CO2 adsorbed on α-cristobalite SiO2(101) with 4.9 Si-CH3 per nm², coverage 0.61 per nm², intact; HSE06-D3//r2SCAN+rVV10 (remark: not checked against measurements; at best metastable, as a reacted form is lower in r2SCAN+rVV10); E_ads (negative for stable adsorption): -0.22 eV